First-principles data

At the transition-state theory on r2SCAN+rVV10 (no better than guessing on published processes) level, the initial uptake of MoCl5 after the inhibitor ethanol (100 Pa; a full layer wherever it stays) on bare TiN(100) vs. amorphous SiO₂ (4.1 OH nm⁻²) (precursor pressure of 10 Pa) (remark: this method missed its lab check on sticking probabilities; first steps on ideal surfaces, not a film's selectivity; one patch of a glass that a learned potential made; the limits are for a further step that takes 1 s or no time; the slab has a lower form; this approach missed its lab check on selectivity; uptake on TiN(100) is rough) shows a lower limit of lg(r_TiN(100)/r_SiO₂) at 250 °C of -2.5 and an upper limit of lg(R_TiN(100)/R_SiO₂) at T = 250 °C of 1.0.